DFT results

Sb2Se2SnTe2, 2D sheet
functional: DFT-r2SCAN
remark: doubtful
E_vac − E_VBM: 4.70 eV

Sb2SeTe2, 2D sheet
functional: PBE0@PBE
remark: doubtful
E_vac − E_VBM: 5.47 eV

CuI, 2D sheet
functional: PBEsol+D3(BJ)
E_vac − E_VBM: 4.64 eV

BiBrS, 2D sheet
functional: PW91
E_vac − E_VBM: 6.82 eV

Sn3Se4S2, sheet, -1% uniaxial strain in its plane, at right angles to a shortest lattice vector
functional: DFT-PBE
E_vac − E_VBM: 6.20 eV

S8Sn3Zr, 2D sheet, biaxial strain ε∥ = +1.2%
functional: DFT-HSE06
E_vac − E_VBM: 7.37 eV

BiSbSe3, 2D sheet
functional: HSE06@PBE
remark: doubtful
E_vac − E_VBM: 6.00 eV

MoS6V2, 2D sheet
functional: DFT-PBEsol
E_vac − E_VBM: 5.91 eV